First-principles data

According to PBE, the (101) surface of Ni2B (space group I4/mcm) (no spin) has a surface energy of 2.25 J m⁻². At the r²SCAN level, Ba3Sc2O5S (space group P4/mmm) shows a theoretical density of 5.19 g cm⁻³ and an E$_{coh}$ per atom of 6.11 eV per atom.